* gas-phase reaction Al(NMe2)2 → Al(NMe2) + NMe2: r2SCAN-D4//PBE0-D3(BJ) (remark: not checked against measurements) ΔH_diss(298 K) of the bond 203.0 kJ/mol